Within HSE06, MgZnTi<sub>2</sub>O<sub>6</sub> (space group R3) is found to have a volume per atom of 10.2 Å3/atom.

CrP<sub>4</sub> (space group C2/c) (no spin) was studied in r2SCAN, where its volume per atom equals 14.9 Å3/atom.